Calculated properties

With r2SCAN, we obtain for NiIr<sub>2</sub>Pd (space group R-3m) an intraband plasma frequency of 7.18 eV, a √⟨v_F²⟩ of 5.10 ×10⁵ m/s, a bulk resistivity × electron mean free path of 5.33 ×10⁻¹⁶ Ω m², a smallest principal plasma frequency of 6.45 eV, a highest plasma frequency ω<sub>p</sub> in any direction of 7.52 eV and a figure of merit ρλ along the optimal transport axis of 5.12 ×10⁻¹⁶ Ω m².
With r2SCAN, we obtain for Zr<sub>5</sub>CuSb<sub>3</sub> (space group P6<sub>3</sub>/mcm) a D(E<sub>F</sub>) of 0.48 per eV per atom.
Calculations on Sc<sub>5</sub>Pd<sub>4</sub>Cu (space group P4/mmm) with r2SCAN yield an imaginary dielectric function ε<sub>2</sub> (interband only) at 3 eV of 4.8 and an imaginary dielectric function ε<sub>2</sub> (interband only) at 5 eV of 13.
Calculations on La2Fe2Ni15 (space group R-3m) with r2SCAN yield a saturation magnetic polarisation J<sub>s</sub> of 0.63 T and a Fermi-level spin polarization of -63 %.